Computed values

DFT-HSE06 predicts that a defect pair of S at the N position and Mg at the Al position in wurtzite AlN in P6<sub>3</sub>mc (charge +1, spin 1/2, about Cs symmetry, nucleus: Al with 4 N at 1.87 to 1.90 Å, 1.9 Å from the atom with the most spin, mean of 2 alike) (remark: the isotropic part lacks core polarization) has a principal ²⁷Al hyperfine value (smallest in size) of -24.8 MHz, a principal ²⁷Al hyperfine value (middle in size) of -26.6 MHz and a principal ²⁷Al hyperfine value (largest in size) of -27.5 MHz. DFT-HSE06 predicts that Ru at the Al position in alpha-Al<sub>2</sub>O<sub>3</sub> (charge +2, spin 3/2, about C3 symmetry, nucleus: Al with 6 O at 1.84 to 1.96 Å, 3.33 Å from the atom with the most spin, mean of 3 alike) (remark: the isotropic part lacks core polarization) has a principal ²⁷Al hyperfine value (smallest in size) of 0.69 MHz, a principal ²⁷Al hyperfine value (middle in size) of 0.88 MHz and a principal ²⁷Al hyperfine value (largest in size) of 3.25 MHz.